Simulation summary

With r2SCAN+rVV10, we obtain for monoclinic Zr6ScGa2N3 [C2/m] a ΔH_f of -1.1 eV per atom. Calculations on Ti6SeO5 [P-62m] (-1% biaxial strain in the (10-10) plane) with r2SCAN yield a strain along the (10-10) plane normal of 0.719 %. Calculations on tetragonal MgAuPd2 [P4/mmm] with EAM (force field) yield a lowest zone-centre optic mode frequency (negative when imaginary) of 99.41 cm⁻¹. Calculations on rhombohedral MnCo4Ga3 [R-3m] (-3.6% biaxial strain in the (0001) plane) with r2SCAN yield a lowest zone-centre optic mode frequency (negative when imaginary) of 155.1 cm⁻¹. With LDA, we obtain for tetragonal ZnGa2SnN4 [I-42m] a ΔH_f of -0.5 eV per atom. With GW (G0W0 from r2SCAN), we obtain for orthorhombic Ca3ZnO4 [Cmmm] a calculated band-gap energy of 5.0 eV. Calculations on trigonal SrScZn2Ga2 [P-3m1] (on the lattice of SrYZn2Ga2) with r2SCAN yield an intrinsic resistivity at 300 K of 30 micro-ohm cm. Calculations on orthorhombic Al2BN2P [Imm2] with PET-OMat-S (machine-learned potential) (remark: without LO-TO splitting) yield an ω_max(Γ) of 766 cm⁻¹.